First-principles data

Cd2S5SeZn4 [Cm, no. 8], neutral Se interstitial, relative to the pure elements, supercell of 36 atoms by PBEsol => defect formation energy 1.8 eV
MoNb2Se8W [P-6m2, no. 187], neutral W antisite on the Nb site, relative to the pure elements, supercell of 36 atoms by rev-vdW-DF2 (remark: doubtful: it includes the strain energy of another functional's geometry) => defect formation energy 0.9 eV
AgCrS4Ti [P2/m, no. 10], neutral Cr interstitial, relative to the pure elements, supercell of 28 atoms by r2SCAN => defect formation energy -0.1 eV
rorisite (CaFCl) [P4/nmm], neutral F vacancy, 48-atom cell, from the pure elements by SevenNet-l3i5 (machine-learned potential) => defect formation energy 5.3 eV
MnPd14Au [P4/mmm], neutral Au-on-Pd antisite (site 3 of 5), 32-atom cell, from the pure elements by PBEsol => defect formation energy -0.2 eV
Sc3PtC [Imma], neutral Sc vacancy (13-fold site), 30-atom cell, from the pure elements by PET-OMAD-S (machine-learned potential) (remark: doubtful: a label or description may not fit the structure that was computed) => defect formation energy 3.8 eV
C3Cr2N5Ti6 [P1, no. 1], neutral C-site vacancy (site 1 of 3), relative to the pure elements, supercell of 32 atoms by HSE06 (remark: doubtful: it includes the strain energy of another functional's geometry) => defect formation energy 1.1 eV
Al3As2InP2 [P1, no. 1], neutral Al-site vacancy (site 1 of 3), relative to the pure elements, supercell of 32 atoms by HSE06 (remark: doubtful: it includes the strain energy of another functional's geometry) => defect formation energy 4.2 eV
Tl2SeI4 [I4/mmm], neutral Tl vacancy, 28-atom cell, from the pure elements by r2SCAN => defect formation energy 1.9 eV
In9Mg2Sr [P4/mmm, no. 123], neutral Mg antisite on the In site (site 4 of 4), relative to the pure elements, supercell of 24 atoms by PBEsol => defect formation energy 0.0 eV
Be2CdSe5Zn2 [R3m, no. 160], neutral Be interstitial, relative to the pure elements, supercell of 40 atoms by PBEsol => defect formation energy 2.1 eV
AgCa2Ga3Pt4 [P-4m2, no. 115], neutral Pt-site vacancy (site 1 of 3), relative to the pure elements, supercell of 30 atoms by HSE06 (remark: doubtful: it includes the strain energy of another functional's geometry) => defect formation energy 2.1 eV
HfTeHI [R3m], neutral Te-on-I antisite, 28-atom cell, from the pure elements by rVV10 => defect formation energy 1.3 eV
Co5FeNi12 [Cmmm, no. 65], neutral Fe antisite on the Co site (site 2 of 3), relative to the pure elements, supercell of 36 atoms by HSE06 (remark: doubtful: it includes the strain energy of another functional's geometry) => defect formation energy 0.0 eV
MgPt2SrZn [I-4m2, no. 119], neutral Zn antisite on the Pt site, relative to the pure elements, supercell of 25 atoms by SCAN+rVV10 (remark: doubtful: it includes the strain energy of another functional's geometry) => defect formation energy 1.5 eV
AlBiLa6 [P4/mmm, no. 123], neutral Bi-site vacancy, relative to the pure elements, supercell of 32 atoms by PBEsol => defect formation energy 3.7 eV
GaPRb [C2/m, no. 12], neutral Rb-site vacancy, relative to the pure elements, supercell of 36 atoms by r2SCAN+D4 => defect formation energy 1.1 eV
TaPtTe5 [Cmcm], neutral Te-on-Pt antisite, 42-atom cell, from the pure elements by HSE06+D3(BJ) (remark: doubtful: it includes the strain energy of another functional's geometry) => defect formation energy 2.1 eV
GeSiTi2V2 [P4mm, no. 99], neutral Ti-site vacancy (next to 1 Ge and 4 Si), relative to the pure elements, supercell of 24 atoms by r2SCAN => defect formation energy 4.1 eV
Ge2Sn3 [I-4m2, no. 119], neutral Sn interstitial, 30-atom supercell, Sn-rich conditions by PET-OMat-S (machine-learned potential) => defect formation energy 1.9 eV
GaIn4P2Sb3 [P1, no. 1], neutral In-site vacancy (site 2 of 4), relative to the pure elements, supercell of 30 atoms by PBEsol (remark: doubtful) => defect formation energy 3.0 eV
Ba4PdSeI2 [P2/m], neutral Se-on-Pd antisite, 32-atom cell, from the pure elements by PBEsol => defect formation energy -3.4 eV
PdPt14Ru [P4/mmm, no. 123], neutral Ru antisite on the Pt site (site 1 of 5), relative to the pure elements, supercell of 32 atoms by r2SCAN => defect formation energy 0.1 eV
Ge2La2Pd5 [P4/mmm, no. 123], neutral Pd-site vacancy (14-fold site), relative to the pure elements, supercell of 36 atoms by rev-vdW-DF2 (remark: doubtful: it includes the strain energy of another functional's geometry) => defect formation energy 1.8 eV